Calculated properties

| Crystal | Theory | Remark | Result |
|---|---|---|---|
| amorphous Zr0.8Ta0.2O2.1 on GaN | r²SCAN | a learned potential made the glass | insulator mass density ρ 5.717 g/cm³; electronic dielectric constant of the gate insulator 4.377 |
| P-4m2 Si3Ge(110) [diamond structure (100)] on Pbam Ca2SnO4(010) | r2SCAN+rVV10 with HSE06 band edges | - | valence band offset (Si3Ge relative to Ca2SnO4) 3.21 eV; conduction band offset (Si3Ge relative to Ca2SnO4) -0.44 eV |
| tetragonal CdSnP2(110)/zinc-blende BeTe(110) heterojunction | r2SCAN+rVV10 with dielectric-dependent hybrid r2SCAN band edges | not checked against measurements | valence band offset (CdSnP2 relative to BeTe) 0.01 eV; conduction band offset (CdSnP2 relative to BeTe) -1.43 eV |
| P42/mnm TiO2(100) on R-3 ZnPtF6(11-20) | r2SCAN+rVV10 | - | work of separation 0.81 J m⁻²; d_min (film–substrate) 1.90 Å; interfacial dipole -0.48 eV |
| Sb3Mo/amorphous ZrO2 interface | r²SCAN | a learned potential made the glass | Φm of the separated electrode 4.502 eV; unrelaxed work of separation 0.303 J m⁻² |
| TiSb/AlGaN2(0001) metal-semiconductor junction | r2SCAN with HSE06 band edges | this method failed its lab check | Schottky barrier Φn 0.83 eV; Schottky barrier Φp 3.36 eV |
| Si channel with an amorphous Hf0.6Mg0.4O1.6 dielectric | dielectric-dependent PBE0 | a learned potential made the glass; this method failed its lab check | calculated dielectric film band gap (Eg) 6.239 eV |
| tetragonal CuAlS2(110)/tetragonal InGaSb2(100) [zincblende (110)] heterojunction | r2SCAN+rVV10 with HSE06 band edges | - | valence band offset (CuAlS2 relative to InGaSb2) -1.23 eV; conduction band offset (CuAlS2 relative to InGaSb2) 1.79 eV |
| orthorhombic NiFe2O4(100) [spinel (110)] covered by hexagonal Zr5Al3C(10-10) | r2SCAN+rVV10 | this method failed a lab check: work of separation | work of separation 3.54 J m⁻² |
| Ta2Si on Si(111), with segregated Mg | r²SCAN | - | interfacial energy 1.27 J m⁻² |
| orthorhombic Bi2SiO5(100) covered by anti-ThCr2Si2-type Gd2BiO2(001) | r2SCAN+rVV10 | - | d_min (film–substrate) 2.37 Å; interfacial dipole -1.19 eV |
| NiSi2/AlGaN2(0001) metal-semiconductor junction | r2SCAN with HSE06 band edges | this method failed its lab check | Schottky barrier Φn 2.10 eV; Schottky barrier Φp 2.08 eV |
| Al(001) on Ti-ended Ti2AlN(0001) (211 MAX structure) | r2SCAN+rVV10 | - | equilibrium interfacial distance d0 2.18 Å |
| AlGaSb (Al fraction 0.8125)/InGaAs (In fraction 0.6875) on InAs(001) | HSE06 with spin–orbit coupling | - | conduction band offset (In0.6875Ga0.3125As relative to Al0.8125Ga0.1875Sb) -1.318 eV; valence band offset (Al0.8125Ga0.1875Sb relative to In0.6875Ga0.3125As) 0.188 eV; calculated band gap Eg of Al0.8125Ga0.1875Sb 1.335 eV; calculated band gap Eg of In0.6875Ga0.3125As 0.205 eV |
| monolayer PdSe2 stacked on monolayer WSeS | r2SCAN+rVV10 | - | binding energy Eb 15.79 meV Å⁻²; interlayer distance d 3.308 Å; interfacial dipole -0.008 eV |
| Pb(111) on Sr2TiO4(001) (K2NiF4 structure) | r2SCAN+rVV10 | this method failed a lab check: a work of adhesion's change between two substrates | work of separation 0.55 J m⁻²; min(W_sep, 2γ_metal) 0.55 J m⁻²; contact angle θ 79 ° |